When a surface Rh atom (bonded to 9 Rh, and to Mo of the adsorbate; 0.1 Å below the adsorbate-free surface's top heavy atom) beside intact adsorbed MoCl5 on pristine rhodium (111) substrate (θ = 1.01 nm⁻²) is calculated with r²SCAN+rVV10 (remark: includes a rearrangement of the slab), the lower end of the Rh–Rh bond-length range is 2.60 angstrom, the largest bond length d(Rh–Rh) is 2.74 angstrom and the distance from surface Rh to the bonded Mo atom of the adsorbate is 2.42 angstrom.